With optB88-vdW, we obtain for W5GeSi9 [I4mm] (remark: doubtful: it includes the strain energy of another functional's geometry) a ΔE_f of -0.05 eV per atom.

With HSE06, we obtain for a (1 1 0) slab of Co₂Pt₃ [I4/mmm] (5.7 Å slab) a total magnetic moment per atom of 1.17 Bohr magnetons per atom.

Calculations on a (0 0 1) slab of Ta₂MoGe₂Si₄ [C2] (19.8 Å slab) with vdW-DF-cx (remark: doubtful: it includes the strain energy of another functional's geometry) yield a surface energy per unit area of 2.23 J/m².

Calculations on a (0 0 1) slab of Pd₂Au₄In₃ [C2/c] (10.2 Å slab) with r2SCAN yield a surface energy per unit area of 0.80 J/m².

With LDA, we obtain for S on the As site (SAs) in In₂AlAs₂Sb [I4̄m2] (site fraction 1/10) a calculated gap between the highest occupied and lowest unoccupied levels of 0.000 eV.

Calculations on Cs₂AgIrCl₆ [Fm3̄m] with r2SCAN+SOC yield a directional harmonic mean hole mass ⟨1/m_h*⟩⁻¹ of 3.638 m0.

With r2SCAN, we obtain for In5GaP4Sb2 [Cm] an a of 15.91 Å, a cell length b of 4.251 Å and a unit cell dimension c of 10.20 Å.

With r2SCAN, we obtain for a (1 1 0) slab of Pd₈SbSe₂ [C2/m] (7.7 Å slab) a ⟨d_NN⟩ of 2.475 Å, a film thickness measured between the outermost atomic centers of 7.502 Å and a minimum interatomic distance of 2.418 Å.

Calculations on the neutral Fe vacancy (VFe) in LiTl₂FeF₆ [Fm3̄m] (40-atom supercell, referenced to the pure elements) with r2SCAN+rVV10 (remark: doubtful: the cell isn't fully relaxed) yield a defect formation enthalpy ΔH_f of 6.88 eV.

With r2SCAN, we obtain for Au substituting for Sn (3-fold site) in Sn3O4 [P21/c] (1 in 12) (remark: doubtful: it includes the strain energy of another functional's geometry) an energy of substitution of 4.27 eV.

Calculations on Z phase (NbCrN) with r2SCAN+SOC yield a DOS within ~0.4 eV of E_F of 0.367 states/eV per atom.

With HSE06, we obtain for the (100) surface of CsRbCaCl4 [I4mm] (5.3 Å film) a valence band maximum below the vacuum level of 7.24 eV.

With r2SCAN, we obtain for a (1 0 0) slab of BaAg₂InSe₄ [I4̄2m] (7.2 Å slab) a DOS within ~0.2 eV of E_F of 0.807 states/eV per atom.

With PET-MAD-S 1.6 (machine-learned potential), we obtain for Sc on the Pt site (ScPt) (next to 3 Pt and 3 Te) in mitrofanovite Pt₃Te₄ (site fraction 1/12) an energy of substitution of -1.36 eV.

With HSE06, we obtain for a sheet of In2SiS3 [P-1] (2 layers) an average electron effective mass of 0.84 m0.

Calculations on a (1 1 0) slab of CrNi₄ [I4/m] (3.9 Å slab) with r2SCAN yield a DOS within ~0.2 eV of E_F of 1.744 states/eV per atom.